bixbyite In$_{2}$O$_{3}$, N$_\text{O}$-H$_\text{i}$, total magnetization (μB): 1 for q = +3, 0 for q = +2, metastable minimum for q = +3 / DFT (r2SCAN) (remark: it has rearranged away from the named sites; one charge is never the lowest (negative U); the pair isn't bound at some charges; one charge would lose its carrier to a band; the host also self-traps holes; such energies were too low in their lab check) / vertical photoionization energy for hole emission from charge state +3 1.08 eV
paraguanajuatite (Bi$_{2}$Se$_{3}$), point defect Cl$_\text{Se}$, Wyckoff position 6c, 3-fold coordinated by Bi, mean distance 2.85 Å, elemental reservoirs / rev-vdW-DF2 with HSE06 band edges (remark: not checked against measurements) / formation energy for E$_{F}$ in the middle of the band gap -1.02 eV / stable charge state q at midgap E$_{F}$ 1 e
amorphous Al$_{3}$O$_{3}$N network, reaction Al-N + NH3 → Al-NH2 + H-N of one molecule with one Al-N bond, attack at Al bearing 1 O and 3 N, at one 2.04 Å bond selected for a low-energy TS, leaving N attached to 4 Al with its other bonds at 107°, 110° and 112° to this one / r2SCAN on r2SCAN+rVV10 geometries (remark: barely checked against measurements; a learned potential made the glass; other bonds change too; probably about 0.2 eV too low, to judge by coupled cluster on molecules; the search is unsure in glasses with a metal) / saddle-point energy (isolated molecule + pristine glass taken as zero) 1.39 eV
gaseous SiMe3(nBu), name: butyltrimethylsilane / binary-encounter-Bethe (BEB) theory on G0W0 levels//ωB97X-D3(BJ) (remark: not checked against measurements) / electron energy at the peak of the ionisation cross section 70 eV
hcp Co in P63/mmc, Re on Co's site next to a vacancy of Co, in the lowest form on its migration path / DFT-PBEsol (remark: a rival form or path lies close; the same calculation in RPBE missed its lab check) / trace of the relaxation volume tensor -1.7 Å^3
BaTiO$_{3}$ perovskite with combined La_Ba and K_Ba substitution (1 and 1 per 8 f.u.), most favorable arrangement found, cell and ions relaxed, space group Cm (No. 8), referred to pseudo-cubic axes a ≤ b ≤ c / DFT (LDA) (remark: the same calculation in PBEsol on the r2SCAN+rVV10 structure missed its lab check) / aa component of the electronic dielectric tensor 6.42 / clamped-ion permittivity along the b axis 6.42 / clamped-ion dielectric constant in the c direction 6.35
the reaction Al(N(CH3)2)(dmap)* → Al(N(CH3)2)* + dmap* on Al-terminated NiAl(100), dmap: 1-dimethylamino-2-propoxide / harmonic transition-state theory on r2SCAN+rVV10//rev-vdW-DF2 (remark: the same calculation in rev-vdW-DF2 missed its lab check on barriers; only an estimate, as no saddle converged) / log10 of the forward rate coefficient in s⁻¹ at 200 °C 2.0 / log10 of the forward rate coefficient in s⁻¹ at 300 °C 4.1 / log10 of the forward rate coefficient in s⁻¹ at 400 °C 5.6 / lg(k$_{rev}$/s⁻¹) at 300 °C, site-normalised, unit coverages 3.8
wurtzite GaN in P63mc, Sn on Ga's site next to interstitial F, charge +1, spin 1/2, about C1 symmetry, nucleus: Sn with 4 N at 2.05 to 2.07 Å and 1 F at 2.23 Å, part of the defect, 4.08 Å from the atom with the most spin / r2SCAN on HSE06 geometries (remark: the isotropic part lacks core polarization) / isotropic component of the tin-119 hyperfine tensor 15.9 MHz / ¹¹⁹Sn dipolar hyperfine coupling T (A∥ = a$_{iso}$ + 2T) -1.20 MHz